Computed values

Crystal, Case, Theory, Remark, Result
reaction Cu(dmap)2* → Cu(CH₃N(CH₃)CH₂C(CH₃)O)(dmap)* + H* on Al-terminated θ-CuAl₂(001) precovered with 5.5 C₂H₅ per nm², "1.83 nm² cell, dmap: 1-dimethylamino-2-propoxide", RPBE//rev-vdW-DF2, "the surface itself rearranges; the layer rearranges into a higher form than its reference, and a lower one may exist; an adsorbed state may be short-lived; it may split as it lands; the reactant is unbound in this method, so this means little", Ea from the adsorbed reactant 2.22 eV
reaction Ta((CH3)3CN)(N(CH3)2)N* → Ta((CH3)3CN)N* + N(CH3)2* on N-terminated ε-TaN(10-11), -, RPBE//rev-vdW-DF2, -, Ea from the adsorbed reactant 0.90 eV
elementary step cyclo[CH(SiH₂)CHCHCHCH]* → (Cp)* + SiH₂* on Mo/Si-terminated (110) tetragonal MoSi₂, -, optB88-vdW//rev-vdW-DF2, the same calculation in rev-vdW-DF2 missed its lab check, Ea from the adsorbed reactant 0.66 eV
surface reaction SiH₂I₂* → SiHI₂* + H* over NiSi(111) (Ni/Si termination) at a Me-amd coverage of 1.9 per nm², "1.54 nm² cell, Me-amd: N,N'-dimethylacetamidinate", rev-vdW-DF2, "this method missed its lab check on clean surfaces' barriers; a pose with a barely broken bond is lower; an adsorbed state may be short-lived; it may split as it lands; the layer rearranges into a higher form than its reference, and a lower one may exist; the search may have missed a lower arrangement of the layer; getting through the layer probably has a higher barrier; only an estimate, as no saddle converged", Ea from the adsorbed reactant 0.19 eV
elementary step Ni(CO)₄* → Ni(CO)₃* + CO* over the Si termination of NiSi₂(111) in the presence of preadsorbed hydrogen (5.2 atoms/nm²), 1.15 nm² cell, rev-vdW-DF2, this method missed its lab check on clean surfaces' barriers; an adsorbed state may be short-lived, Ea from the adsorbed reactant 0.37 eV
the reaction Ti(N(CH3)2)4* → Ti(N(CH3)2)3* + N(CH3)2* on Si/Ti-terminated Ti5Si3(0001), -, rev-vdW-DF2, this method missed its lab check; the program warned about an electronic state, Ea from the adsorbed reactant 0.66 eV; transition-state energy relative to the gas-phase reactant -2.63 eV
cyclo[CCCH₂CH₂CCHCH₂CH]_ads → cyclo[CCCH₂CH₂CCCH₂CH]_ads + H_ads at the iridium (100) surface, -, RPBE//rev-vdW-DF2, -, Ea from the adsorbed reactant 0.23 eV
surface reaction CH₃CH₂I(ads) → C₂H₅(ads) + I(ads) on Cp-covered Ru(0001) (1.9 Cp nm⁻²), 1.59 nm² cell, rev-vdW-DF2, this method missed its lab check on clean surfaces' barriers; further bonds break past the saddle, "Ea from the adsorbed reactant 0.11 eV; Ea of the reverse step, with the products adsorbed apart as the reference 1.51 eV"
dissociation step *SiCl(CH₃)₃ → *SiCl(CH₃)₂ + *CH₃ on the (111) facet of Ni, -, RPBE//rev-vdW-DF2, "a lower path, on which other bonds change too, may exist; the reactant is unbound in this method, so this means little", Ea from the adsorbed reactant 1.89 eV
reaction Mo(NH3)Cp2* → MoCp2* + NH3* on Mo/N-terminated β-Mo2N(001), -, optB88-vdW//rev-vdW-DF2, "the same calculation in rev-vdW-DF2 missed its lab check; an adsorbate's ring lies on the surface, and has nearly left its metal; the barrier may be far too high, as the path may not begin at the reactant's lowest pose", Ea from the adsorbed reactant 0.47 eV
reaction Al(CH3CH(CH2)CH3)(Me-amd)* → Al(CH3CH(CH2)CH3)* + Me-amd* on Al/Cu-terminated η2-CuAl(001) (axes b < c < a), "Me-amd: N,N'-dimethylacetamidinate", RPBE//rev-vdW-DF2, a much lower path may exist, Ea from the adsorbed reactant 0.83 eV
"SiHCl₃(ads) → SiCl₃(ads) + H(ads) on Ni-terminated δ-Ni₂Si(100) (axes b < a < c), Si-precovered at 13.4 nm⁻²", 1.05 nm² cell, r²SCAN+rVV10//rev-vdW-DF2, the same calculation in rev-vdW-DF2 missed its lab check on clean surfaces' barriers; the surface itself rearranges, "Ea from the adsorbed reactant 0.52 eV; Ea of the reverse step, with the products adsorbed apart as the reference 2.32 eV; transition-state energy relative to the gas-phase reactant 0.04 eV"
Hf(HCl)(NH)* formation from Hf(NH₂)Cl* on Hf/N-terminated HfN(100), -, r²SCAN+rVV10//rev-vdW-DF2, the same calculation in rev-vdW-DF2 missed its lab check, Ea from the adsorbed reactant 3.80 eV
SiH₃SiHSiH₃* dissociation into SiH₃SiH* + SiH₃* on the silicon-terminated (210) surface of HfSi (b < c < a setting), -, RPBE//rev-vdW-DF2, -, Ea from the adsorbed reactant 0.62 eV
"SiH₂Cl₂* → SiH₂Cl* + Cl* on O-precovered, Si-terminated tetragonal WSi₂(112) (12.9 O/nm²)", 1.24 nm² cell, r²SCAN+rVV10//rev-vdW-DF2, "the same calculation in rev-vdW-DF2 missed its lab check on clean surfaces' barriers; the surface itself rearranges; the barrier may be too high, as the path starts above the reactants' lowest state; the layer rearranges into a higher form than its reference, and a lower one may exist; may include a further rebuilding of the surface", "Ea from the adsorbed reactant 2.41 eV; Ea of the reverse step, with the products adsorbed apart as the reference 2.75 eV"
"splitting of CH₂CHCH₂* into CH₂CHCH* and H* on Si-terminated RhSi(011) in the MnP structure type, indexed with b < a < c, precovered by 10.1 Si per square nanometre", 1.58 nm² cell, optB88-vdW//rev-vdW-DF2, the same calculation in rev-vdW-DF2 missed its lab check on clean surfaces' barriers; the surface itself rearranges; an adsorbed state may be short-lived; the search may have missed a lower arrangement of the layer, Ea from the adsorbed reactant 1.79 eV